First-principles data

ordered AlP0.25As0.75 [C2/m, no. 12] by hybrid DFT (HSE06) => transverse acoustic velocity vT in polycrystalline form 3.369 km s⁻¹, elastic Debye temperature θD 430.3 K
BiCdS2I [C2/m, no. 12] by DFT (PBEsol) => transverse acoustic velocity vT in polycrystalline form 1.720 km s⁻¹, elastic Debye temperature θD 192.9 K